{"compound": "Cu2ZnSnTe2Se2", "space_group": "C2, #5", "system": "(021)-oriented surface", "method": "r²SCAN+rVV10", "surface energy [J/m²]": 0.5}
{"compound": "Sc5AsS4", "space_group": "Immm", "system": "(010) surface", "method": "r2SCAN meta-GGA", "surface energy [J/m²]": 0.7}
{"compound": "As4O5Cl2", "space_group": "P2_1/c, #14", "system": "(100)-oriented surface", "method": "r²SCAN+rVV10", "surface energy [J/m²]": 0.1}
{"compound": "Sr2CaMoO6", "space_group": "P2_1/c, #14", "system": "(001)-oriented surface", "method": "r2SCAN meta-GGA", "surface energy [J/m²]": 1.0}
{"compound": "AgGa5S8", "space_group": "P-42m, #111", "system": "(001)-oriented surface", "method": "r2SCAN meta-GGA", "remark": "may be polar", "surface energy [J/m²]": 0.6}
{"compound": "Fe2O(SO4)2", "space_group": "C2/m, #12", "system": "(11-1)-oriented surface", "method": "r²SCAN+U", "surface energy [J/m²]": 0.6}
{"compound": "tetragonal iron hemiboride", "system": "(332)-oriented surface", "method": "r2SCAN meta-GGA", "surface energy [J/m²]": 2.8}
{"compound": "Er3TlS", "space_group": "Pnma", "system": "(001) surface", "method": "r2SCAN meta-GGA", "surface energy [J/m²]": 1.1}
{"compound": "hexagonal diamond elemental silicon", "system": "(20-21)-oriented surface", "method": "r2SCAN meta-GGA", "surface energy [J/m²]": 1.4, "experiment": "Si (Fd-3m): surface energy = 1.24 J/m²"}
{"compound": "Mn3Co4Ge", "space_group": "R-3m, #166", "system": "(0001)-oriented surface", "method": "r2SCAN meta-GGA", "surface energy [J/m²]": 2.2}
{"compound": "K4Si23 clathrate", "system": "(110)-oriented surface", "method": "r2SCAN meta-GGA", "surface energy [J/m²]": 0.7}
{"compound": "HfWSi", "space_group": "Pnma, #62", "system": "(210)-oriented surface", "method": "r2SCAN meta-GGA", "surface energy [J/m²]": 2.4}
{"compound": "SrZnH4", "space_group": "I4_1/a, #88", "system": "(103)-oriented surface", "method": "r2SCAN meta-GGA", "surface energy [J/m²]": 0.5}
{"compound": "SrMnSb2", "space_group": "P4/nmm, #129", "system": "(102)-oriented surface", "method": "r2SCAN meta-GGA", "surface energy [J/m²]": 0.5}
{"compound": "shirokshinite (KNaMg2Si4O10F2)", "system": "(001)-oriented surface", "method": "r2SCAN meta-GGA", "remark": "may be polar", "surface energy [J/m²]": 1.0}
{"compound": "Ca3SnSe4", "space_group": "P4/mmm, #123", "system": "(111)-oriented surface", "method": "r²SCAN+rVV10", "surface energy [J/m²]": 0.6}
{"compound": "Nb4GaC3", "space_group": "P63/mmc", "system": "(0001) surface", "method": "r2SCAN meta-GGA", "surface energy [J/m²]": 2.3}
{"compound": "SrLaMgSbO6", "space_group": "Pc, #7", "system": "(001)-oriented surface", "method": "r2SCAN meta-GGA", "surface energy [J/m²]": 1.5}
{"compound": "Hf2SnN MAX phase", "system": "(10-12)-oriented surface", "method": "r2SCAN meta-GGA", "surface energy [J/m²]": 1.4}
{"compound": "NbOsB", "space_group": "Pbam, #55", "system": "(001)-oriented surface", "method": "r2SCAN meta-GGA", "surface energy [J/m²]": 3.7}
{"compound": "Al4SnSb2Te", "space_group": "I-42m, #121", "system": "(102)-oriented surface", "method": "r²SCAN+rVV10", "surface energy [J/m²]": 0.7}
{"compound": "Sc3MgAu4", "space_group": "R-3m, #166", "system": "(10-10)-oriented surface", "method": "r²SCAN+rVV10", "surface energy [J/m²]": 1.5}
{"compound": "LiSrTa2O6F", "space_group": "Imma, #74", "system": "(031)-oriented surface", "method": "r2SCAN meta-GGA", "surface energy [J/m²]": 1.2}
{"compound": "Zn3BeTe4", "space_group": "P-43m, #215", "system": "(110)-oriented surface", "method": "r²SCAN+rVV10", "surface energy [J/m²]": 0.5}